DFT results

- rhombohedral InSnGeTe (R-3m): r²SCAN+rVV10 net magnetic moment 0.0 μB/atom
- cubic plumbous iodide (Fm-3m): DFT (PBE) net magnetic moment 0.0 μB/atom